Computed values

| Crystal | Symmetry | Method | Result |
|---|---|---|---|
| PrRuO4 | P21/c | r2SCAN+U | lowest optical vibration at Γ 47 cm⁻¹ |
| Hf2IrAl3 | P21/m | r2SCAN | volume 18 Å³/atom |
| SmNiGe3 | Cmmm | r2SCAN | bulk modulus 105 GPa |
| GaRh3O6 | R3 | r2SCAN | bulk modulus 244 GPa |